HfZrCu2Ga2 (space group P-3m1) / rev-vdW-DF2 / density of states N(E) averaged over approximately E_F ± 0.4 eV 0.645 states/eV per atom
tetragonal CuInSn (space group I-4m2, No. 119) / r²SCAN / density of states N(E) averaged over approximately E_F ± 0.4 eV 0.321 states/eV per atom / relative energy vs. P42/mmc ordering -7.717 meV atom⁻¹
tetragonal MnFe8Co3Pt4 (space group P4mm, No. 99) / HSE / density of states N(E) averaged over approximately E_F ± 0.4 eV 0.308 states/eV per atom / spin polarization near the Fermi level -38.41 % / maximum atom-resolved spin moment 3.440 μB
monoclinic ZnHgAs2P2 (space group C2, No. 5), C2 ordering, 50% unlike pairs / SCAN+rVV10 / density of states N(E) averaged over approximately E_F ± 0.4 eV 0.069 states/eV per atom
tetragonal MgZnCu2N (space group P4/mmm, No. 123) / r²SCAN / density of states N(E) averaged over approximately E_F ± 0.4 eV 0.319 states/eV per atom
orthorhombic MnGa2SbO8 (space group Cmmm, No. 65) / DFT-LDA / density of states N(E) averaged over approximately E_F ± 0.4 eV 0.268 states/eV per atom / spin polarization near the Fermi level 64.25 % / maximum atom-resolved spin moment 2.046 μB
tetragonal BaV5O8 (space group P4/m, No. 83), at the lattice parameters of BaNb5O8 / r²SCAN / density of states N(E) averaged over approximately E_F ± 0.4 eV 0.313 states/eV per atom
trigonal Al2BN2Sb (space group P3m1, No. 156) / optB88-vdW / density of states N(E) averaged over approximately E_F ± 0.4 eV 0.115 states/eV per atom